Calculated properties

formula, case, functional, remark, result
"wurtzite-structure AlN alloyed with Sc at 16.7% cation-site occupancy, Sc atoms filling entire columns along c", "mechanically free, Al₄₀Sc₈N₄₈ cell, homogeneous polarity inversion along the layered hexagonal pathway", HSE06 on r2SCAN+rVV10 geometries, not checked against measurements, energy barrier for polarization reversal 163.0 meV per formula unit
polar orthorhombic (Pca21) Hf0.5Zr0.5O2 with Si on 3.12% of the cation sites and uncompensated vacancies on 1.56% of the O sites, "stress-free, one quasi-random Zr16Hf15SiO63 cell, uniform polarization reversal with the polar and spacer layers swapping roles", r2SCAN+rVV10, not checked against measurements; the band's highest image may be no saddle, energy barrier for polarization reversal 102.4 meV per formula unit
"wurtzite Zn₀.₆₇Mg₀.₃₃O doped with Y (4.17% of cation sites), charge-compensated by cation vacancies (2.08% of cation sites)", "zero pressure, single Zn₂₉Mg₁₆Y₂O₄₈ SQS realization, uniform (no nucleation or domain walls) switching through the layered hexagonal structure", DFT (r2SCAN), not checked against measurements, "energy barrier for polarization reversal 36.2 meV per formula unit; energy of the polarization-reversed state with respect to the starting state, for a fixed dopant arrangement 0.8 meV per formula unit"
"Gd- and Ta-codoped o-Hf₀.₅Zr₀.₅O₂ (Pca2₁), Gd at 6.25% and Ta at 6.25% of the cation sublattice", "stress-free, one Hf₁₄Zr₁₄Gd₂Ta₂O₆₄ SQS, homogeneous ferroelectric reversal along the tetragonal-mediated path", r2SCAN+rVV10, not checked against measurements; probably an upper bound, energy barrier for polarization reversal 50.3 meV per formula unit
wurtzite GaN doped with 25% Lu on the cation sites, "zero pressure, single Ga₃₆Lu₁₂N₄₈ SQS realization, uniform (no nucleation or domain walls) switching through the layered hexagonal structure", r2SCAN+rVV10, not checked against measurements, "energy barrier for polarization reversal 297.7 meV per formula unit; energy of the polarization-reversed state with respect to the starting state, for a fixed dopant arrangement 6.5 meV per formula unit; spontaneous polarisation along c, taken as half the switched charge 117.2 μC/cm²"
"Pca2_1 HfO₂:Ta with 12.5% Ta and 3.12% charge-compensating vacancies, both on the cation sublattice", "unstressed, one Hf₂₇Ta₄O₆₄ SQS, +P to −P along the lowest unconstrained path located, 32 f.u. switched", HSE06 on r2SCAN+rVV10 geometries, not checked against measurements, energy barrier for polarization reversal 44.5 meV per formula unit
Sc-substituted polar orthorhombic ZrO₂ with Sc on 6.25% of cation sites and 1.56% of the O sites vacant to compensate it, "(001)-oriented film at -3% epitaxial strain, biaxial, one Zr₃₀Sc₂O₆₃ special quasirandom structure, uniform switching through the Pbcm phase, oxygen ions passing through the cation planes", HSE06 on r2SCAN+rVV10 geometries, not checked against measurements, energy barrier for polarization reversal 122.3 meV per formula unit
"Y,Sc-codoped polar orthorhombic (Pca2_1) ZrO₂ with Y on 3.12% and Sc on 3.12% of the cation sites and compensating vacancies on 1.56% of the O sites", "zero external stress, one special quasi-random Zr₃₀YScO₆₃ cell, domain-wall-free switching with interchange of the spacer and polar layers", HSE06 on r2SCAN+rVV10 geometries, not checked against measurements, energy barrier for polarization reversal 35.0 meV per formula unit
"Y- and Ta-codoped o-ZrO₂ (Pca2₁), Y at 12.5% and Ta at 12.5% of the cation sublattice", "stress-free, one Zr₂₄Y₄Ta₄O₆₄ SQS, homogeneous ferroelectric reversal along the tetragonal-mediated path", HSE06 on r2SCAN+rVV10 geometries, not checked against measurements, energy barrier for polarization reversal 28.8 meV per formula unit
La-substituted polar orthorhombic Hf₀.₅Zr₀.₅O₂ with La on 6.25% of cation sites and 1.56% of the O sites vacant to compensate it, "(001) thin film, in-plane biaxial strain -1%, one Hf₁₅Zr₁₅La₂O₆₃ quasirandom supercell, homogeneous ferroelectric switching along the polar/spacer layer-exchange path", DFT (LDA), not checked against measurements, "energy barrier for polarization reversal 49.5 meV per formula unit; energy of the polarization-reversed state with respect to the starting state, for a fixed dopant arrangement 35.3 meV per formula unit; spontaneous polarisation along c, taken as half the switched charge 51.1 μC/cm²"
Zn-substituted polar orthorhombic ZrO₂ with Zn on 6.25% of cation sites and 3.12% of the O sites vacant to compensate it, "zero pressure, single Zr₃₀Zn₂O₆₂ SQS realization, uniform (no nucleation or domain walls) switching via Pbcm with through-plane O displacement past the cations", DFT (r2SCAN), not checked against measurements; includes an atom's hop to another site, "energy barrier for polarization reversal 141.4 meV per formula unit; energy of the polarization-reversed state with respect to the starting state, for a fixed dopant arrangement 24.7 meV per formula unit; spontaneous polarisation along c, taken as half the switched charge 73.0 μC/cm²"
Sc-substituted wurtzite GaN (16.7% of all cation sites) with neighboring c-plane cation layers filled one by one, "mechanically free, Ga₄₀Sc₈N₄₈ cell, homogeneous polarity inversion along the layered hexagonal pathway", HSE06 on r2SCAN+rVV10 geometries, not checked against measurements, energy barrier for polarization reversal 366.1 meV per formula unit
"ZrO₂ in the polar orthorhombic Pca2_1 structure with Ge replacing 6.25% of the cations, the dopants filling adjacent (001) cation planes of the polar phase in turn", "unstressed, Zr₃₀Ge₂O₆₄ simulation cell, polarization switching of 32 f.u. along the lowest unconstrained path identified", DFT (LDA), not checked against measurements, energy barrier for polarization reversal 4.0 meV per formula unit
wurtzite AlN doped with 16.7% Nd on the cation sites, "zero pressure, single Al₄₀Nd₈N₄₈ SQS realization, uniform (no nucleation or domain walls) switching through the layered hexagonal structure", DFT (LDA), not checked against measurements, "energy barrier for polarization reversal 255.7 meV per formula unit; energy of the polarization-reversed state with respect to the starting state, for a fixed dopant arrangement 10.1 meV per formula unit; spontaneous polarisation along c, taken as half the switched charge 122.7 μC/cm²"
Sr-substituted polar orthorhombic ZrO₂ with Sr on 3.12% of cation sites and 1.56% of the O sites vacant to compensate it, "(111)-oriented film at -1% epitaxial strain, biaxial, one Zr₃₁SrO₆₃ special quasirandom structure, uniform switching through the Pbcm phase, oxygen ions passing through the cation planes", DFT (r2SCAN), not checked against measurements, "energy barrier for polarization reversal 134.4 meV per formula unit; energy of the polarization-reversed state with respect to the starting state, for a fixed dopant arrangement -0.4 meV per formula unit; spontaneous polarisation along c, taken as half the switched charge 64.6 μC/cm²"
Sc-substituted polar orthorhombic Hf₀.₅Zr₀.₅O₂ with Sc on 6.25% of cation sites and 1.56% of the O sites vacant to compensate it, "(111)-oriented film at +1% epitaxial strain, biaxial, one Hf₁₅Zr₁₅Sc₂O₆₃ special quasirandom structure, uniform switching through the Pbcm phase, oxygen ions passing through the cation planes", r2SCAN+rVV10, not checked against measurements, "energy barrier for polarization reversal 156.0 meV per formula unit; energy of the polarization-reversed state with respect to the starting state, for a fixed dopant arrangement -0.5 meV per formula unit; spontaneous polarisation along c, taken as half the switched charge 68.0 μC/cm²; out-of-plane component of the spontaneous polarization (Ps) 39.1 μC/cm²"